{"compound": "reaction MoH2Cp2* → MoH2(Cp)* + (Cp)* on Mo(110) precovered with 4.6 H per nm²", "system": "1.75 nm² cell", "method": "harmonic transition-state theory on rev-vdW-DF2", "remark": "this method missed its lab check on clean surfaces' barriers; may be too fast, as any rise to the separated fragments isn't counted", "base-10 logarithm of the forward reaction rate constant in s⁻¹ at 200 °C": 10.2, "base-10 logarithm of the forward reaction rate constant in s⁻¹ at 300 °C": 10.7, "base-10 logarithm of the forward reaction rate constant in s⁻¹ at 400 °C": 11.0, "log10 γ (reaction probability per gas-phase collision with the surface, no blocking by the layer, 300 °C)": 0.0}
{"compound": "Hf0.5Zr0.5O2 in the monoclinic P21/c phase with cation-site fractions of 12.5% Al and 6.25% Ge and a compensating O-site vacancy fraction of 3.12%", "system": "stress-free, one quasi-random Hf13Zr13Al4Ge2O62 cell", "method": "DFT (PBEsol)", "tr(ε^S)/3 (static, relative)": 20.7, "smallest principal component of the clamped static dielectric tensor": 17.9, "median principal value of the static relative permittivity tensor, constant strain": 20.1, "maximum principal static dielectric constant, strain-clamped": 24.0}
{"compound": "gaseous GaH3(NH3)", "system": "name: amminetrihydridogallium", "method": "ωB97M-V//ωB97X-D3(BJ)", "remark": "the ion is at best metastable", "proportion of Ga 4p character in the extra electron's orbital at the fragmented anion geometry [%]": 80, "proportion of Ga 4s character in the extra electron's orbital at the fragmented anion geometry [%]": 10, "proportion of H 1s character in the extra electron's orbital at the fragmented anion geometry [%]": 7, "RMS orbital radius r_rms of the additional electron in the fragmented negative ion [Å]": 2.1}
{"compound": "bond-breaking step RuO4* → RuO3* + O* on oxygen-precovered ruthenium (0001), 5.9 O nm⁻²", "system": "1.02 nm² cell", "method": "r2SCAN+rVV10//rev-vdW-DF2", "remark": "the same calculation in rev-vdW-DF2 missed its lab check on clean surfaces' barriers; no saddle was found on the path", "peak energy of the proposed reaction pathway with respect to the gaseous reactant [eV]": -4.13}
{"compound": "InGaZnO4 in a low-density amorphous state at 5.53 g/cm³", "system": "O atom (neighbours Ga at 1.83 Å (which has 4 O), Ga at 1.87 Å (3 O), Zn at 1.90 Å (4 O); 3.48 Å from the defect) at an O vacancy (charge 0; the missing O was bonded to 3 In and 1 Ga; nearest metals In at 1.5 Å, Ga at 1.8 Å, In at 2.6 Å, In at 2.7 Å and Ga at 3.2 Å)", "method": "r2SCAN with a full core hole", "remark": "such values missed their lab check; a learned potential made the glass; includes a lasting rearrangement of the glass", "O K-edge onset energy relative to that of the same atom in the defect-free cell [eV]": -0.01, "shift in the center of gravity of the O K-edge absorption relative to the same atom without the defect [eV]": 0.14}
{"compound": "(100) surface of Si0.5Ge0.5 with each dimer capped by OH at silicon and H at germanium, the groups alternating sides along the row", "system": "surface Ge atom (bonded to H and 2 Ge, and to In of the adsorbate; 1.3 Å below the adsorbate-free surface's top heavy atom) beside reacted InMe3 (split into C2H6In (on Ge and O) and CH3 (on Si)), coverage 0.82 per nm²", "method": "PBEsol ΔSCF on r2SCAN+rVV10 geometries", "remark": "its lab check passed, but had no case like this; one random arrangement of the alloy; a 3p hole stands in for the 3d one; other products may be lower", "Ge 3d5/2 XPS peak position on a binding-energy scale zeroed at the adsorbate-free surface's vacuum level and calibrated with one measured line [eV]": 33.39, "Ge 3d5/2 CLS relative to the substrate component [eV]": 0.02}
{"compound": "alpha-quartz SiO2", "system": "substitutional boron on the silicon site complexed with substitutional boron on the silicon site, charge -1, spin 1/2, about C1 symmetry, nucleus: O with 1 B at 1.44 Å and 1 Si at 1.60 Å, 2.39 Å from the atom with the most spin", "method": "HSE06 hybrid DFT", "isotropic part of the ¹⁷O hyperfine tensor [MHz]": -15.2, "A_dip(¹⁷O) (A∥ = A_iso + 2A_dip) [MHz]": -6.03, "¹⁷O NQCC [MHz]": -6.50, "EFG asymmetry (V_xx − V_yy)/V_zz": 0.20, "integrated spin magnetization in the atom's Voronoi volume [electrons]": 0.032, "atomic s spin population ρ_s (PAW sphere) [electrons]": 0.002}
{"compound": "atomic P adsorbed on Ni-terminated δ-Ni2Si(100) (axes b < a < c)", "method": "RPBE//rev-vdW-DF2", "remark": "the same calculation in rev-vdW-DF2 missed its lab check; the surface itself rearranges", "formation energy relative to PH3(g) and H2(g) [eV]": -1.14}
{"compound": "Be-substituted wurtzite AlN, 6.25% on cation sites, with 2.08% of N sites vacant to compensate", "system": "stress-free, one quasi-random Al45Be3N47 cell", "method": "r2SCAN+rVV10", "remark": "this method missed its lab check", "electromechanical coupling factor kt² [%]": 7.3}
{"compound": "H2O + SiF(OH)2(CH2SiH3) reaction yielding SiH3(CH3) + SiF(OH)3 in water", "system": "undissociated molecules at 1 mol/L in pure water, no explicit solvent", "method": "LC-ωPBE-D3(BJ)/SMD//B3LYP-D4", "remark": "checked against only a few measurements", "G(products) − G(reactants) at 25 °C [kJ/mol]": -84.2}
{"compound": "tetragonal GaPd5P", "space_group": "P4/mmm", "system": "r2SCAN structure", "method": "HSE06 + Boltzmann transport with a constant relaxation time", "remark": "the same calculation in r2SCAN missed its lab check on Hall coefficients for a constant mean free path; the lattice has imaginary phonons at 295 K in one or more functionals; the mean Hall coefficient's sign depends on the scattering that is assumed", "ordinary R_H (B ∥ a, B → 0, 295 K) [×10⁻¹⁰ m³/C]": 3.76, "R_H (ordinary, B → 0, B ∥ c, T = 295 K, negative if electron-like) [×10⁻¹⁰ m³/C]": 0.385, "directionally averaged low-field Hall coefficient R_0 at T = 295 K [×10⁻¹⁰ m³/C]": 2.63}
{"compound": "Cd_i in a-SiN:H ([H] = 20 at.%)", "system": "charge 0, mean over cells' lowest sites", "method": "r2SCAN meta-GGA", "remark": "the glass is a bond-switching model", "Bader partial charge of cadmium [e]": 0.42, "total spin moment M_tot [μB]": 0}